First-principles data

PBEsol on HSE06 geometries gives the carbon vacancy neighboring the silicon vacancy in beta-silicon carbide (3C polytype, charge -1, spin 1/2, about Cs symmetry, nucleus: C with 3 Si at 1.83 Å, with the most spin) an isotropic ¹³C hyperfine coupling constant of 102 MHz, a ¹³C anisotropic hyperfine parameter b (A∥ = a + 2b) of 45.3 MHz and an integrated spin magnetization in the atom's Voronoi volume of 0.526 electrons.